Simulation summary

PET-OMat-S (machine-learned potential) gives YInSc4AlN7 [Imm2] a highest zone-centre vibration of the computed cell of 665.0 cm⁻¹. PBE gives the (100) surface of ScTaRu2Si2 [Pmn21] (8.0 Å film) a work function of 4.34 eV. PBEsol gives a Va<sub>Y</sub><sup>×</sup> center in tetragonal YInN<sub>2</sub> [P4/mmm, tetragonal] (calculated in a cell of 32 atoms) (remark: doubtful) a density of states within about 0.4 eV of the Fermi level of 0.411 states/eV per atom. PBEsol predicts that a Pb<sub>In</sub> center in cubic AuInGa [F-43m, cubic] (1 of 8 replaced) has a substitution energy of 0.47 eV. PBE predicts that a neutral H interstitial in ScAl [R-3m] (under +4.5% of biaxial strain in the (111) plane, 32-atom cell) has a density of states within about 0.4 eV of the Fermi level of 0.625 states/eV per atom. PBEsol gives the (010) surface of wolframite-type MgWO4 [P2/c] (11.5 Å film) an ionization potential of 7.17 eV. r2SCAN predicts that the (110) surface of chalcopyrite AgInS2 [I-42d] (4.2 Å film) has a surface energy of 0.39 J/m². PBEsol gives a (10-10)-oriented surface of hexagonal ZrSiC<sub>2</sub> [P6<sub>3</sub>mc, hexagonal] (film thickness 11.4 Å) (remark: doubtful: the gap is so narrow that the bands may be crossed or inverted) a calculated band gap of 0.10 eV.